Computed values

CuZr6N3 [P-31m] by rev-vdW-DF2 → formation energy -1.1 eV atom⁻¹
NiMnCr2O6 [No. 146] by DFT (r2SCAN) → formation energy -2.1 eV atom⁻¹
Li2Fe3RuO8 [No. 186] by r2SCAN+U → formation energy -1.7 eV atom⁻¹
EuRhB [No. 129] by DFT (r2SCAN) → formation energy -0.5 eV atom⁻¹
CoVO3 [No. 12] by r2SCAN+U → formation energy -2.0 eV atom⁻¹
LiCaBi [No. 194] by DFT (r2SCAN) → formation energy -0.9 eV atom⁻¹
KLiS2O7 [C2] by hybrid DFT (HSE06) → formation energy -1.7 eV atom⁻¹
Li3BeZn2As3 [No. 156] by DFT (r2SCAN) → formation energy -0.6 eV atom⁻¹
Sr3Ge4O7Se4 [Cm] by DFT (r2SCAN) → formation energy -1.8 eV atom⁻¹
MnCo [No. 221] by DFT (r2SCAN) → formation energy -0.1 eV atom⁻¹
LiFe2O3 [No. 12] by r2SCAN+U → formation energy -1.7 eV atom⁻¹
Ca2FeNbO6 [No. 146] by r2SCAN+U → formation energy -2.9 eV atom⁻¹
RuAsPo [No. 14] by DFT (r2SCAN) → formation energy -0.3 eV atom⁻¹
B2 common salt by r2SCAN0 → formation energy -2.0 eV atom⁻¹ [experiment: NaCl (phase not stated): formation enthalpy -2.13 eV/atom (standard enthalpy)]
Hg9O8F2 [No. 2] by r2SCAN+D4 → formation energy -0.6 eV atom⁻¹
germanium(II) telluride (GeTe) [No. 186] by r2SCAN+D4 → formation energy 0.0 eV atom⁻¹ [experiment: GeTe (R3m): formation enthalpy -33.4 kJ/mol, or -0.173 eV/atom (298 K)]